Within r²SCAN+D3(BJ)-ATM, Ga substituting for Zn in Y2ZnAl [Fm-3m] (1 in 8) is found to have an electronic DOS in a window of about ±0.4 eV centered on the Fermi energy of 0.541 states/eV per atom.
A (0001)-oriented surface of In2Te [P-3m1] (16.6 Å thick film) was studied in MGGAC, where its electronic DOS in a window of about ±0.2 eV centered on the Fermi energy equals 0.334 states/eV per atom.
Within PBEsol, a (10-11)-oriented surface of ScCo6Ge6 [P6/mmm] (11.3 Å thick film) is found to have a γ_surf of 1.8 J/m².
Within PBEsol, GdCd3 [P63/mmc] is found to have a net spin moment of 1.8 μB/atom.
Within SCAN, the Nb_Si defect in SrSiO3 [Pm-3m] (1/8 substitution) (remark: doubtful: the run may have ended in a false, metastable or unconverged electronic or spin state) is found to have a calculated largest spacing between adjacent energy levels near the Fermi level of 3.043 eV and a calculated energy separation between the highest filled and lowest empty states of 0.000 eV.
Sc6Ge2PTe3 [C2/m] was studied in HSE12s, where its electronic DOS in a window of about ±0.4 eV centered on the Fermi energy equals 0.213 states/eV per atom.
Within r2SCAN, a (10-10)-oriented surface of Rh7Pt2 [P-31m] (8.1 Å thick film) is found to have a mean NN distance of 2.598 Å, a slab thickness d between the centres of the outermost atoms of 6.656 Å and a minimum distance between any two atoms of 2.549 Å.
Within rev-vdW-DF2, a neutral Se vacancy (site 1 of 3) in HfZrSe3Te [P-3m1] (36-atom cell) is found to have an electronic DOS in a window of about ±0.4 eV centered on the Fermi energy of 0.365 states/eV per atom.